First-principles data

Task: estimate the r²SCAN+rVV10 result for SmSI(0001) [R-3m] grown on Ge(111) [Fd-3m].
Answer: ideal work of separation (W_sep) 0.236 J/m², minimum interfacial distance 3.56 Å and potential step due to the interface dipole -0.438 eV

Task: estimate the r²SCAN+rVV10 result for I4/mmm Ba4As2O(110) on P42/mnm SnO2(110).
Answer: ideal work of separation (W_sep) 1.02 J/m², minimum interfacial distance 2.54 Å and potential step due to the interface dipole -3.38 eV

Task: estimate the r²SCAN+rVV10 result for AlP(110) [F-43m] grown on Ba2SnO4(001) [I4/mmm].
Answer: ideal work of separation (W_sep) 0.632 J/m², minimum interfacial distance 1.71 Å and potential step due to the interface dipole 2.27 eV

Q: What does r²SCAN+rVV10 give for HfS2(0001) [P-3m1] grown on ThO2(111) [Fm-3m]?
A: The ideal work of separation (W_sep) is 0.370 J/m², the minimum interfacial distance is 2.87 Å and the potential step due to the interface dipole is 0.176 eV.

Task: estimate the r²SCAN+rVV10 result for Pmmn CuTe(001) on Cmcm CsCuO(110) (remark: this method failed a lab check: work of separation).
Answer: ideal work of separation (W_sep) 0.379 J/m²

Q: What does r²SCAN+rVV10 give for Nb3Sn(111) [Pm-3n] grown on SrZn2As2(0001) [P-3m1] (remark: this method failed a lab check: work of separation)?
A: The ideal work of separation (W_sep) is 2.71 J/m².

Q: What does r²SCAN+rVV10 give for SrY2O4(001) [Pnma] grown on SrTiO3(110) [Pm-3m]?
A: The ideal work of separation (W_sep) is 1.54 J/m², the minimum interfacial distance is 1.94 Å and the potential step due to the interface dipole is -0.456 eV.

Q: What does r²SCAN+rVV10 give for YIr2(111) [Fd-3m] grown on CuNbO3(021) [C2/m] (remark: this method failed a lab check: work of separation)?
A: The ideal work of separation (W_sep) is 2.41 J/m².

Q: What does r²SCAN+rVV10 give for KZnF3(100) [Pm-3m] grown on SrTiO3(100) [Pm-3m]?
A: The ideal work of separation (W_sep) is 1.94 J/m², the minimum interfacial distance is 1.97 Å and the potential step due to the interface dipole is 1.61 eV.

Q: What does r²SCAN+rVV10 give for TeO2(110) [P4_12_12] grown on GaP(111)B [F-43m]?
A: The ideal work of separation (W_sep) is 1.21 J/m², the minimum interfacial distance is 1.83 Å and the potential step due to the interface dipole is -0.742 eV.

Q: What does r²SCAN+rVV10 give for RuAl(110) on TiN(001) (rock salt structure)?
A: The separation work is 2.92 J/m², the metal–substrate work of adhesion W_a (not exceeding 2σ_metal) is 2.92 J/m², the equilibrium contact angle is 85.4 ° and the interfacial distance is 2.02 Å.

Task: estimate the r²SCAN+rVV10 result for NdBO3(101) [Pnma] grown on SrO(100) [Fm-3m].
Answer: ideal work of separation (W_sep) 1.19 J/m², minimum interfacial distance 1.54 Å and potential step due to the interface dipole 1.30 eV

Q: What does r²SCAN+rVV10 give for Ta2Si(211) [I4/mcm] grown on Y2BiO2(001) [I4/mmm]?
A: The ideal work of separation (W_sep) is 2.66 J/m², the minimum interfacial distance is 3.00 Å and the work function of Ta2Si minus that of Y2BiO2 is 0.457 eV.

Task: estimate the r²SCAN+rVV10 result for Pd(110) [Fm-3m] grown on ZnS(110) [F-43m] (remark: this method failed a lab check: work of separation).
Answer: ideal work of separation (W_sep) 1.78 J/m²

Q: What does r²SCAN+rVV10 give for Na2S(110) [Fm-3m] grown on ScN(100) [Fm-3m]?
A: The ideal work of separation (W_sep) is 0.625 J/m², the minimum interfacial distance is 2.68 Å and the potential step due to the interface dipole is -0.204 eV.

Task: estimate the r²SCAN+rVV10 result for Mg(10-10) [P6_3/mmc] grown on Ag2BaSnSe4(001) [I222], lattice match 4 (remark: this method failed a lab check: work of separation).
Answer: ideal work of separation (W_sep) 1.24 J/m²

Q: What does r²SCAN+rVV10 give for TiN(100) [Fm-3m] grown on AgCd2GaS4(100) [Pmn2_1] (remark: this method failed a lab check: work of separation)?
A: The ideal work of separation (W_sep) is 0.879 J/m².

Task: estimate the r²SCAN+rVV10 result for Ba2CaWO6(001) [I4/m] grown on BaSnO3(100) [Pm-3m].
Answer: ideal work of separation (W_sep) 3.00 J/m², minimum interfacial distance 1.98 Å and potential step due to the interface dipole -1.89 eV

Task: estimate the r²SCAN+rVV10 result for Fddd TiSi2(001) on Cmc21 Si2N2O(110), fit 4 (remark: this method failed a lab check: work of separation).
Answer: ideal work of separation (W_sep) 1.90 J/m²

Task: estimate the r²SCAN+rVV10 result for GeO2(110) [P4_2/mnm] grown on AlGaAs2(100) [P-4m2] [zincblende (110)].
Answer: ideal work of separation (W_sep) 1.02 J/m², minimum interfacial distance 1.80 Å and potential step due to the interface dipole 1.71 eV

Task: estimate the r²SCAN+rVV10 result for Cmc21 Al4CO4(110) on R3m InSe(0001).
Answer: ideal work of separation (W_sep) 0.266 J/m², minimum interfacial distance 2.68 Å and potential step due to the interface dipole 0.486 eV

Task: estimate the r²SCAN+rVV10 result for ZnPdF6(01-12) [R-3] grown on IrF3(01-12) [R-3c].
Answer: ideal work of separation (W_sep) 1.89 J/m², minimum interfacial distance 1.97 Å and potential step due to the interface dipole 0.338 eV

Q: What does r²SCAN+rVV10 give for MgO(100) [Fm-3m] grown on HfPdSn(100) [F-43m]?
A: The ideal work of separation (W_sep) is 0.658 J/m², the minimum interfacial distance is 2.28 Å and the potential step due to the interface dipole is -1.04 eV.

Q: What does r²SCAN+rVV10 give for P63/mmc MnAs(10-11) on P63/mmc GaSe(0001) (remark: this method failed a lab check: work of separation)?
A: The ideal work of separation (W_sep) is 0.319 J/m².

Q: What does r²SCAN+rVV10 give for KTaO3(110) [Pm-3m] grown on InP(110) [F-43m]?
A: The ideal work of separation (W_sep) is 0.935 J/m², the minimum interfacial distance is 2.23 Å and the potential step due to the interface dipole is -1.19 eV.

Q: What does r²SCAN+rVV10 give for Cu3VS4(110) [P-43m] grown on MoO3(100) [Pnma], lattice match 2?
A: The ideal work of separation (W_sep) is 0.559 J/m², the minimum interfacial distance is 1.83 Å and the potential step due to the interface dipole is -1.79 eV.

Q: What does r²SCAN+rVV10 give for Pnma SrNbO3(010) on P63/mmc Ru(10-10), fit 2?
A: The ideal work of separation (W_sep) is 3.65 J/m², the minimum interfacial distance is 2.17 Å and the work function of SrNbO3 minus that of Ru is -3.01 eV.

Q: What does r²SCAN+rVV10 give for R-3m LiPb(11-20) on Fm-3m CoSi2(110)?
A: The ideal work of separation (W_sep) is 1.67 J/m², the minimum interfacial distance is 2.54 Å and the work function of LiPb minus that of CoSi2 is -1.21 eV.

Task: estimate the r²SCAN+rVV10 result for Ga2O3(100) [C2/m] grown on AgAlSe2(101) [I-42d].
Answer: ideal work of separation (W_sep) 0.802 J/m², minimum interfacial distance 1.80 Å and potential step due to the interface dipole -1.02 eV

Task: estimate the r²SCAN+rVV10 result for SrTiO3(100) [Pm-3m] grown on As2Te3(100) [C2/m].
Answer: ideal work of separation (W_sep) 0.291 J/m², minimum interfacial distance 2.91 Å and potential step due to the interface dipole 0.470 eV

Task: estimate the r²SCAN+rVV10 result for Fm-3m TaN(100) on R-3m CaCN2(11-20) (remark: this method failed a lab check: work of separation).
Answer: ideal work of separation (W_sep) 1.07 J/m²

Q: What does r²SCAN+rVV10 give for Ta3AlC2(0001) [P6_3/mmc] grown on TaN(100) [Fm-3m], lattice match 2?
A: The ideal work of separation (W_sep) is 3.67 J/m², the minimum interfacial distance is 2.20 Å and the work function of Ta3AlC2 minus that of TaN is 1.95 eV.